| compound | symmetry | case | functional | remark | result |
|---|---|---|---|---|---|
| C6H6INO | P2_1, #4 | - | HISS+SOC | - | calculated smallest direct gap 4.822 eV |
| GdAlH6 | R-3m, #166 | on the lattice of PrAlH6 | TASK | - | net moment 0.88 μB per atom |
| Zr4N2O5 | I4cm, #108 | -2% biaxial strain in the (110) plane | HSE06 | - | calculated band gap 3.56 eV |
| Ba2GaVO6 | Fm-3m | on the lattice of Ba2GaNbO6 | HSE06 | - | mean distance to the nearest neighbour 2.125 Å; mean distance from the V site to its 6 nearest neighbours 1.923 Å |
| Rb2Ag2HfSe4 | C222, #21 | - | r2SCAN | - | median energy of the optical transitions 5.704 eV |
| Ca4AgSnN2 | Amm2, #38 | - | HSE06 | doubtful: it includes the strain energy of another functional's geometry | energy of formation -0.67 eV per atom |
| C16H4I4As4 | P-1, #2 | at 1.5 GPa | rVV10 | - | volume 16.1 Å³ per atom |
| calomel (HgCl) | - | - | HSEsol | - | mean electron mass 0.61 electron masses |
| Cs2LiCrH6 | P-3m1, #164 | - | PBEsol | - | elastic constant C44 5.52 GPa; largest spin moment on one atom 2.856 μB; magnetocrystalline anisotropy (positive for an easy axis) -0.004 meV/atom; magnetocrystalline anisotropy per volume (positive for an easy axis) -0.040 MJ/m³; orbital moment of the most magnetic element -0.023 μB; Poisson's ratio (Hill average) 0.257 |
| K3AlF6 | I4/m, #87 | on the lattice of Rb3AlF6 | HSE06 | - | mean electron mass 0.57 electron masses |
| Hf3Co4Al | R-3m, #166 | - | PBEsol | - | elastic constant C13 118.2 GPa; elastic constant C33 278.5 GPa; elastic constant C44 74.37 GPa; largest spin moment on one atom 0.869 μB; Poisson's ratio (Hill average) 0.302; longitudinal speed of sound in a polycrystal 4.890 km/s |
| FeRh2Pt3 | P3m1 | - | r2SCAN | - | calculated band gap 0.00 eV |
| TiNbMoCu | Pmmm, #47 | +1.5% biaxial strain in the (001) plane | r2SCAN | - | volume 15.8 Å³ per atom |
| RuNi12Ga3 | P4/mmm, #123 | - | MACE-MPA-0 (machine-learned potential) | - | shear modulus (Hill average) 82.93 GPa; Young's modulus (Hill average) 216.3 GPa; elastic constant C11 254.2 GPa; elastic constant C12 149.5 GPa; elastic constant C13 151.7 GPa; elastic constant C33 245.6 GPa |
| Ta2NiPt | Pmm2, #25 | at 2 GPa | HSE03+SOC | - | volume 15.1 Å³ per atom |
| SnMg7S6Se2 | P3m1, #156 | - | r2SCAN | - | hole mass (harmonic mean over directions) 3.756 m_e |
| C6H6In2F2O4 | P-1 | at 0.5 GPa | r2SCAN+D3(BJ) | doubtful | hole mass (harmonic mean over directions) 3.249 m_e |
| YCo2As2 | I4/mmm, #139 | - | LDA | without LO-TO splitting | top optical phonon 307 cm⁻¹ |
| Sr2Fe3O5 | Cmmm, #65 | spins alternating (001) planes | r2SCAN | - | density of states within about 0.4 eV of the Fermi level 0.238 states/eV per atom; largest spin moment on one atom 3.496 μB; energy relative to the ferromagnetic start -0.43 meV per Fe atom |
| BaMoSe3 | Pm-3m, #221 | - | r2SCAN-L | - | energy of formation -0.98 eV per atom |
| BaAu2AlSn | P4/nmm | - | AM05 | - | density of states within about 0.2 eV of the Fermi level 0.555 states/eV per atom |
| ordered FrZn0.5Cd0.5As | P-6m2, #187 | +1.5% biaxial strain in the (0001) plane, other dimensions held | r2SCAN | - | calculated band gap 0.00 eV |
| Ti8AgPdZn2 | I4/mmm, #139 | -0.5% uniaxial strain along [001] | r2SCAN+D3(BJ)-ATM | - | volume 16.1 Å³ per atom |
| MnFePtNi | Imm2 | - | MACE-MPA-0 (machine-learned potential) | - | volume 13.0 Å³ per atom |
| Ta4Pt5Pd | P4/mmm, #123 | - | r2SCAN+SOC | - | calculated band gap 0.00 eV |
| CuAg6 | R-3m, #166 | at 10 GPa | LDA | - | density of states within about 0.2 eV of the Fermi level 0.273 states/eV per atom |
| C7Cl5N | Pc, #7 | - | rVV10 | - | calculated band gap 2.82 eV |
| Ti5Mo4Ni | P4/mmm, #123 | - | EAM (force field) | - | lowest optical phonon at the zone centre (negative if imaginary) 71.75 cm⁻¹ |
| Cd2OSe | I-42d, #122 | - | revM06 | - | calculated band gap 2.26 eV |
| MgMnTeO6 | P312 | at 8 GPa | HSE06 | not the ground state | largest spin moment on one atom 2.875 μB |
| Ta4Os2NiPdSn4 | I-4, #82 | - | HSEsol | - | calculated smallest direct gap 1.248 eV |
| Sr2Mo2CP2 | C2/m, #12 | +1% biaxial strain in the (100) plane | LDA | - | density of states within about 0.2 eV of the Fermi level 0.700 states/eV per atom |